DFT results

- gas-phase reaction GeMe3(NHMe) → GeMe3 + NHMe: a collision-limit estimate on ωB97M-V//PBE0-D3(BJ) (remark: not checked against measurements) common logarithm of an upper bound on the high-pressure-limit rate constant in s⁻¹ at 200 °C -18.5, common logarithm of an upper bound on the high-pressure-limit rate constant in s⁻¹ at 300 °C -12.0, common logarithm of an upper bound on the high-pressure-limit rate constant in s⁻¹ at 400 °C -7.5